First-principles data

potassium phosphide K2P3 (space group Fmmm)
functional: HSE06+D3
energy of formation: -0.50 eV per atom

Fe2Al3 (space group I4/mmm)
functional: r2SCAN
energy of formation: -0.20 eV per atom

intermetallic Ca2Zn3Ga (space group Cm)
functional: r2SCAN
energy of formation: -0.41 eV per atom

SrAlSiN3 (space group P21)
functional: HSE06
energy of formation: -1.33 eV per atom

ordered MoTe1.5Se0.5 (space group P-6m2)
functional: r²SCAN+rVV10
energy of formation: -0.40 eV per atom

NiTe (space group R-3m)
functional: r²SCAN+rVV10
energy of formation: -0.14 eV per atom
experiment: NiTe (P63/mmc): formation enthalpy -38 kJ/mol (298 K)

calcium vanadium oxide CaV3O8 (space group P21/m)
functional: r²SCANh
energy of formation: -2.77 eV per atom

barium zirconium titanium oxide Ba4Zr3TiO12 (space group I4mm)
functional: r2SCAN
energy of formation: -3.54 eV per atom

magnesium cadmium zinc sulfide Mg15CdZn16S32 (space group I-4m2)
functional: r²SCANh
energy of formation: -1.31 eV per atom

sodium nickel oxide Na2Ni3O5 (space group C2/m)
functional: r²SCAN+U
energy of formation: -1.29 eV per atom

C6O3N6 (space group P21)
functional: r²SCAN+rVV10
energy of formation: 0.30 eV per atom

Ca3TlN (space group Pm-3m)
functional: r2SCAN
energy of formation: -0.76 eV per atom

CdBe2Se3 (space group Cmc21)
functional: HSE06
energy of formation: -0.85 eV per atom

ScIn7Si8O28 (space group C2)
functional: r²SCANh
energy of formation: -2.65 eV per atom

CsSc(SeO3)2 (space group Pnma)
functional: r²SCAN+rVV10
energy of formation: -1.94 eV per atom

Ag3BiTe4 (space group I-42m)
functional: r²SCAN+rVV10
energy of formation: 0.01 eV per atom

magnesium nickel oxide MgNi4O8 (space group Imm2)
functional: r²SCAN+U
energy of formation: -1.16 eV per atom

intermetallic La6Ir3Pt (space group P21/m)
functional: r2SCAN
energy of formation: -0.83 eV per atom

rhodochrosite (manganese carbonate)
functional: r²SCAN+U+rVV10
energy of formation: -1.84 eV per atom
experiment: formation enthalpy -894.1 kJ/mol (rhodochrosite, 298.15 K)

α-nickel(II) sulfide (space group P63/mmc)
functional: r2SCAN
energy of formation: -0.49 eV per atom
experiment: formation enthalpy -92.8 kJ/mol (NiAs type, 298 K)

CeAu4Zn2 (space group I4/mmm)
functional: r2SCAN
energy of formation: -0.54 eV per atom

potassium copper antimonide K2CuSb (space group Cmcm)
functional: r²SCANh
energy of formation: -0.45 eV per atom

TlSr2YCu2O7 (space group P4/mmm)
functional: r2SCAN
energy of formation: -2.10 eV per atom

hexagonal cadmium sulphide
functional: r2SCAN
energy of formation: -0.81 eV per atom
experiment: formation enthalpy -161.9 kJ/mol (greenockite, 298.15 K)

Hf2AsTe2 (space group R-3m)
functional: r²SCAN+D4
energy of formation: -1.06 eV per atom

SrB2O4 (strontium metaborate) (space group Pbcn)
functional: r2SCAN
energy of formation: -2.92 eV per atom

Hf24Mo8C32N (space group P1), non-spin-polarized
functional: r2SCAN
energy of formation: -0.77 eV per atom

intermetallic HfNbNi6 (space group Pmm2)
functional: r2SCAN
energy of formation: -0.35 eV per atom

Ag16Cd8GeSi7S32 (space group Cm)
functional: r²SCANh
energy of formation: -0.59 eV per atom

intermetallic Mn9FeCo8Al18 (space group C2/m)
functional: r2SCAN
energy of formation: -0.39 eV per atom

vanadium rhodium aluminum carbide V64RhAl31C32 (space group P-6m2)
functional: PBEsol
energy of formation: -0.57 eV per atom

Pb2(PO4)I (space group P21/c)
functional: r2SCAN
energy of formation: -1.84 eV per atom